Simulation summary

Q: What does DFT (r2SCAN) give for ScZrP2 (P4/mmm)?
A: The formation energy per atom is -1.63 eV/atom.

Q: What does DFT (r2SCAN) give for NaBeP (#129)?
A: The formation energy per atom is -0.56 eV/atom.

Task: estimate the DFT (PBEsol) result for InSb₂O₆ (#136).
Answer: formation energy per atom -1.45 eV/atom

Task: estimate the DFT (r2SCAN) result for YAuO2 (R-3m).
Answer: formation energy per atom -2.44 eV/atom

Task: estimate the r2SCAN+rVV10 result for Po₅Te₄I (#166).
Answer: formation energy per atom 0.00 eV/atom

Task: estimate the DFT (r2SCAN) result for Co₃Ge₂Si (#174).
Answer: formation energy per atom -0.16 eV/atom

Q: What does DFT (r2SCAN) give for BaPt₂Au (#194)?
A: The formation energy per atom is -0.64 eV/atom.

Q: What does DFT (r2SCAN) give for CaCO3 (Cc)?
A: The formation energy per atom is -2.43 eV/atom.
As measured, CaCO3 (marble (calcite), R-3c) has a formation enthalpy of -1207 kJ/mol (298 K).

Q: What does DFT (r2SCAN) give for Li₂TiO₂ (#157)?
A: The formation energy per atom is -2.16 eV/atom.

Task: estimate the DFT (r2SCAN) result for SrYMgCoO6 (Pc).
Answer: formation energy per atom -2.50 eV/atom

Q: What does DFT (r2SCAN) give for Sc₄Ga₄Ti₇GeNb₄Sb₄O₄₈ (#8)?
A: The formation energy per atom is -2.74 eV/atom.

Q: What does DFT (PBEsol) give for Cs₂Rb₂Se (#111)?
A: The formation energy per atom is -0.56 eV/atom.

Q: What does DFT (LDA) give for YCuZn₁₂ (#226)?
A: The formation energy per atom is -0.22 eV/atom.

Q: What does DFT (PBEsol) give for Pt₃Ag₂CdH₂ (#123)?
A: The formation energy per atom is -0.02 eV/atom.

Q: What does DFT (r2SCAN) give for Ca₂ScNbO₆ (#146)?
A: The formation energy per atom is -3.40 eV/atom.

Task: estimate the DFT (r2SCAN) result for CsRb₃CaP (#129).
Answer: formation energy per atom -0.46 eV/atom